Formula & System & Functional & Remark & Photon energy at which the O K-edge absorption cross section first reaches 0.25 Mb [eV] & Center of mass of the O K-edge XAS spectrum between 528 and 548 eV [eV] & O K-edge XANES peak energy (peak 1 of 4) [eV] & O K-edge NEXAFS peak energy (2nd peak out of 4) [eV] & Energy of the 3rd of 4 absorption maxima at the oxygen K edge [eV] & O K-edge XANES peak energy (peak 4 of 4) [eV] \\
\hline
low-density non-crystalline InGaZnO$_4$ (mass density 5.53 g/cm³) & O atom (neighbours Zn at 1.88 Å (which has 3 O), Ga at 1.90 Å (4 O), Zn at 1.99 Å (4 O), In at 2.21 Å (6 O)), quenched sample no. 5, free of defects, convolved with a 1 eV broadening function, energies calibrated on the observed peak of ZnO & r2SCAN with a full core hole & such values missed their lab check; a learned potential made the glass & 532.58 & 538.76 & 535.2 & 538.2 & 540.9 & 545.9 \\